DFT results

Crystal	Case	Method	Remark	Shortest bond from adsorbate O to surface Ti [Å]
oxygen atom adsorbed on the clean (100) facet of TiN	at an adsorbate coverage of 0.86 per square nanometre	rev-vdW-DF2	a bond of the surface opens	1.65